DFT results

We ran ωB97M-V//r2SCAN+rVV10 with a CCSD(T) cluster correction on the reaction Si-H* + Si2Cl6 → Si-Si(SiCl3)Cl2* + HCl (ligand exchange on a hydrogen-ended surface; SiCl3 = trichlorosilyl) on silicon (100)-(2×1) surface, dimer dangling bonds each saturated by one H (surface cell area 1.18 nm²) (remark: not checked against measurements) and found that its adsorption energy of the reactant before it reacts (negative values mean binding) is -0.63 eV, its E_rxn (separated products vs. separated reactants) is 0.22 eV, its reaction energy excluding product desorption (separated reactants to adsorbed products) is 0.22 eV and its energy cost of desorbing the gaseous product from the surface is 0.00 eV.